trigonal Hf₂ZrSeTe₅ [P3m1]; HSE06+D3(BJ); enthalpy of formation -1.10 eV/atom
orthorhombic GaBAsSb [Pmm2], neutral Ga-on-Sb antisite, 32 atoms/cell; r²SCAN; density of states within about 0.4 eV of the Fermi energy 0.080 states/eV per atom
(100)-oriented tetragonal CaPdPtGe₂ surface [I4̄m2], film 6.4 angstroms in thickness; MGGAC; density of states within about 0.2 eV of the Fermi energy 0.394 states/eV per atom
(001)-oriented tetragonal Ni₄Cu₄Zn surface [I4/mmm], film 3.6 angstroms in thickness; GGA-PBEsol; surface energy 2.17 J/m2
(112̄0)-oriented rhombohedral RbNbCl₆ surface [R3̄], film 14.1 angstroms in thickness; r²SCAN; ionisation energy 7.83 eV
tetragonal MoIr₂Al [P4/mmm]; rev-vdW-DF2; calculated band-gap energy 0.00 eV
PbZrF6, (110) film, about 9 Å thick, with Cl for the outermost F; r²SCAN; ionisation energy 8.04 eV
scheelite-type barium molybdate [I4₁/a], Sn-on-Mo substitution, 1-in-8 replacement; HSE; calculated max. energy gap near E_F 3.882 eV; calculated E_gap (HOMO-LUMO) 0.579 eV; total magnetization of the cell 2 Bohr magnetons; highest spin magnetic moment among all atomic sites 0.406 Bohr magnetons; vs expt.: undoped BaMoO4 (scheelite, I41/a): optical gap 4.5 eV (powder, ball-milled 5 h at 500 rpm, crystallite size 24 nm, UV-Vis absorption)
Hf3InP [Cmcm]; MACE-MPA-0 (machine-learned potential); bulk modulus 102 GPa
MnFe3Co [Cm]; GGA-PBEsol; polycrystalline longitudinal elastic wave velocity v_l 6.359 km/s; aggregate shear-wave velocity V_S 3.433 km/s; elastic Debye temperature θ_D 515.8 K
(100)-oriented TlSe-type KInS₂ surface [I4/mcm], film 15.4 angstroms in thickness; DFT-LDA; ionisation energy 6.22 eV
rhombohedral Hf₂TaSe₆ [R3̄]; rVV10; calculated band-gap energy 0.00 eV
trigonal Ba₃Ti₂PbO₉ [P3̄m1], neutral Ba monovacancy (site 2 of 2), 30 atoms/cell; r2SCAN+rVV10; total magnetization of the cell 2 Bohr magnetons; highest spin magnetic moment among all atomic sites 0.212 Bohr magnetons
A15 trimolybdenum silicide [Pm3̄n], Rh-on-Mo substitution, 1-in-24 replacement; SOGGA; energy of substitution 0.79 eV
(112̄0)-oriented rhombohedral CoPtNi₅ surface [R3m], film 6.4 angstroms in thickness; DFT-LDA (remark: doubtful: it includes the strain energy of another functional's geometry); surface energy 3.02 J/m2
monoclinic zinc molybdate (ZnMoO₄) [C2/m]; vdW-DF-cx; calculated max. energy gap near E_F 3.278 eV; calculated E_gap (HOMO-LUMO) 3.278 eV; vs expt.: ZnMoO4 (wolframite, P2/c): band gap 3.22 eV
(100)-oriented tetragonal BaPd₂Sn₂ surface [P4/nmm], film 4.7 angstroms in thickness; r²SCAN; work function 3.55 eV
Ir4Ni [I4/m]; PET-OMat-S (machine-learned potential); lowest q = 0 optical phonon frequency ν_opt (minus sign if imaginary) 130.3 cm-1
tetragonal Zr₂NbSb [P4/mmm]; r²SCAN; density of states within about 0.4 eV of the Fermi energy 0.635 states/eV per atom; Voigt–Reuss–Hill shear modulus 63.66 GPa; modulus of elasticity (Hill average) 163.2 GPa; C11 198.1 GPa; C12 106.5 GPa; C13 73.02 GPa
rhombohedral BaIr₂PdGa₄ [R3̄m]; r²SCAN (remark: doubtful); density of states within about 0.4 eV of the Fermi energy 0.355 states/eV per atom
tetragonal CaZn₄Si₃ [P4/mmm], neutral Ca monovacancy, supercell size: 32 atoms, reference: pure elements; r²SCAN; formation energy E_f 2.49 eV
(110)-oriented tetragonal ordered CdSe₀.₅Te₀.₅ surface [I4̄2d], film 6.7 angstroms in thickness; HSEsol; ionisation energy 5.97 eV
trigonal Y₃PdIn₅ [P31m], neutral In monovacancy (12-fold site), 27 atoms/cell; mBEEF; density of states within about 0.4 eV of the Fermi energy 0.380 states/eV per atom
alpha-MoB2 [P6/mmm], N substituting for B, 12.5% N; r²SCAN; density of states within about 0.4 eV of the Fermi energy 0.320 states/eV per atom
rhombohedral K₄ZnAsP [R3m]; GGA-PBEsol; Voigt–Reuss–Hill shear modulus 8.32 GPa; modulus of elasticity (Hill average) 21.53 GPa; max. Γ phonon freq. (computed cell) 393.6 cm-1; mixing enthalpy with respect to R3̄m K₄ZnP₂ and R3̄m K₄ZnAs₂ 0.867 meV/atom; Poisson's ratio (Hill) 0.294; polycrystalline longitudinal elastic wave velocity v_l 3.554 km/s
Y2I3 [C2/m], neutral Y vacancy (9-fold site), 30-atom cell; PBEsol+SOC; total magnetization of the cell 2.999 Bohr magnetons; highest spin magnetic moment among all atomic sites 0.549 Bohr magnetons; maximum absolute local orbital moment 0.016 Bohr magnetons
cubic MnCu₂Ga [Fm3̄m]; GGA-PBEsol; lowest q = 0 optical phonon frequency ν_opt (minus sign if imaginary) 157.3 cm-1
monoclinic ZrNi₁₂ [C2/m], Au-on-Ni substitution (12-fold site), 1-in-24 replacement; r²SCAN; energy of substitution 0.48 eV
Ca5Mg4Al [P4/mmm], neutral Ca vacancy (site 1 of 3), 40-atom cell; r2SCAN+D3(BJ); density of states within about 0.4 eV of the Fermi energy 0.703 states/eV per atom
Mg2CdHgTe4 [I-4]; GGA-PBEsol; volume per atom 33.9 Å³/atom
tetragonal AgAuLiPO₄ [I4̄]; HSE (remark: doubtful: it includes the strain energy of another functional's geometry); enthalpy of formation -1.47 eV/atom
orthorhombic Ag₂BiInS₄ [Pmn2₁], Sn-on-In substitution, 1-in-4 replacement; r2SCAN+rVV10; total magnetization of the cell 0.917 Bohr magnetons; highest spin magnetic moment among all atomic sites 0.120 Bohr magnetons